Crystal	Symmetry	System	Method	Result
La2ScTiO6	Fm-3m	-	PBE	average DOS within approximately ±0.2 eV of the Fermi level 0.468 states/eV per atom
δ′-Ti$_{2}$N	-	-0.75% equibiaxial strain in (001)	AM05	average DOS within approximately ±0.2 eV of the Fermi level 0.401 states/eV per atom; energy relative to the unstrained structure 2.176 meV per atom; ⟨σ$_{∥}$⟩ (tension positive) -3.731 GPa
TiSi	Cmmm	+3% equibiaxial strain in (001)	PW91	average DOS within approximately ±0.2 eV of the Fermi level 0.645 states/eV per atom
CaZn$_{2}$	Imma	at 3 GPa	WC	average DOS within approximately ±0.2 eV of the Fermi level 0.504 states/eV per atom
Hf2V2Si3Ge	Pm	-	r²SCAN	average DOS within approximately ±0.2 eV of the Fermi level 0.494 states/eV per atom
RhAl	Pm-3m	at the lattice parameters of RhIn	SCAN	average DOS within approximately ±0.2 eV of the Fermi level 0.372 states/eV per atom; average electron speed at the Fermi level 3.980 10⁵ m/s
layered perovskite Sr$_{2}$MoO$_{4}$	-	-	PBE	average DOS within approximately ±0.2 eV of the Fermi level 0.351 states/eV per atom
Fe$_{4}$Co$_{3}$Ni	P4/mmm	-	LDA	average DOS within approximately ±0.2 eV of the Fermi level 1.065 states/eV per atom; spin polarisation in the vicinity of the Fermi level -72.57 %; largest single-site spin moment (m$_{max}$) 2.659 μ_B